Computed values

Task: estimate the DFT (r2SCAN) result for substitutional Co on the Al site at the Σ5 (210)[001] symmetric tilt grain boundary in L1₂-ordered Al3Sc (solute replacing Al at 1.9 Å from the GB plane, coverage of 1 atom per 1.12 nm²) (remark: not checked against measurements).
Answer: impurity segregation energy with respect to a substitutional lattice site in bulk Al3Sc (negative if bound) -0.75 eV